Computed values

sodium chromite (NaCrO2) [C2/m] was studied in PBE, where its largest normal-mode wavenumber at the simulation cell's Brillouin-zone center equals 542.4 cm⁻¹ and its maximum site-projected spin moment equals 2.354 Bohr magnetons.
TeMoO6 [I4/m] was studied in r2SCAN, where its largest normal-mode wavenumber at the simulation cell's Brillouin-zone center equals 984.9 cm⁻¹.
L10 platinum manganese (under biaxial strain of +3% in the (001) plane, other dimensions fixed) was studied in PET-OMat-S (machine-learned potential) (remark: doubtful: it relaxed to a cell whose proportions differ from the given one's by over 8%), where its largest normal-mode wavenumber at the simulation cell's Brillouin-zone center equals 205.9 cm⁻¹, its strain energy per atom equals 21.78 meV/atom and its mean in-plane stress (negative in compression) equals 7.226 GPa.
Within MACE-MPA-0+D3(BJ) (machine-learned potential), CsRbPt3S4 [Cmmm] is found to have a largest normal-mode wavenumber at the simulation cell's Brillouin-zone center of 366.0 cm⁻¹ and an energy relative to the Fmm2 ordering of -0.250 meV/atom.